DFT results

## non-crystalline HfO2 with 6.7 F atoms per square nanometre, ligand transfer F* + Zn(CH3)2 → CH3* + ZnF(CH3), which hands CH3 to a top Hf atom (originally bonded to 5 F and 1 O), 1.19 nm² cell
r2SCAN+rVV10 results
remark: one patch of a glass that a learned potential made; the surface is metastable, as it has a lower form
C-Hf separation at the saddle point (bond formed in the reaction): 2.28 Å
Zn-F separation at the saddle point (bond formed in the reaction): 1.86 Å
interatomic Zn-C distance in the activated complex (bond cleaved by the reaction): 2.69 Å
interatomic F-Hf distance in the activated complex (bond cleaved by the reaction): 2.16 Å
lower bound on the imaginary frequency of the transition state: 80 cm-1